DFT results

Task: estimate the PBE0@PBE result for a (001)-oriented surface of GeSiO4 (#14) (slab thickness = 4.7 Å).
Answer: calculated E_g^dir 7.035 eV

Q: What does DFT-PBEsol give for a neutral yttrium-on-tantalum antisite (site 2 of 2) in LaYTa2O8 (#3) (24-atom simulation cell)?
A: The mean radial displacement of the defect's first coordination shell (positive outward) is 0.196 Å and the max. displacement of host atoms is 0.315 Å.

Task: estimate the PET-OMat-S (machine-learned potential) result for a (010)-oriented surface of YAlGe (#63) (slab thickness = 10.3 Å).
Answer: surface energy σ 1.16 J m⁻²

Q: What does DFT (r2SCAN) give for a neutral H interstitial in rutile GeO2 (P42/mnm) (24-atom cell)?
A: The max. displacement of host atoms is 0.229 Å.

Task: estimate the hybrid DFT (HSE06) result for tantalum on the vanadium site in a sheet of VTeSe (x_Ta = 25%).
Answer: total magnetic moment per cell 4 Bohr magnetons and maximum local spin moment 1.440 Bohr magnetons

Task: estimate the DFT-PBEsol result for a (001) film of AuCuFe2Bi2 (around 8 Å in thickness).
Answer: mean density of states in a window of roughly ±0.2 eV centred on E_F 1.121 states/eV per atom, degree of spin polarisation around E_F -68.46 % and maximum local spin moment 2.721 Bohr magnetons

Task: estimate the DFT-PBEsol result for Cd3SSe2 (#44).
Answer: lattice parameter along the a axis 4.245 Å, b lattice parameter 12.74 Å, unit-cell edge length c 5.998 Å, mass density 5.397 g/cm3, average nearest-neighbour interatomic distance 2.564 Å and minimum interatomic distance 2.527 Å

Q: What does DFT-PBE give for a (11-20)-oriented surface of CdHgSSe (#160) (slab thickness = 6.5 Å)?
A: The average nearest-neighbour interatomic distance is 2.557 Å, the distance between the top and bottom atomic planes of the slab is 4.802 Å and the minimum interatomic distance is 2.486 Å.